DFT results

interstitial C at the asymmetric 35.4° grain boundary (1 -4 1)/(-11 -4 5) (Σ27) in fcc Rh, site ranked 3 of 129 from the most stable by a learned potential, 1.09 solute atoms per nm²
functional: DFT-PBEsol
remark: not checked against measurements
segregation energy, E_seg = E(segregated) − E(most stable site in bulk Rh): -0.97 eV